Compound, Case, Method, Remark, Segregation energy from a substitutional site in bulk NiSi (negative if bound) (most stable site) [eV]
Ag substituting for Si at the (011) twin boundary in MnP-type NiSi, one solute atom per 0.66 nm², DFT (PBEsol), not checked against measurements, 0.09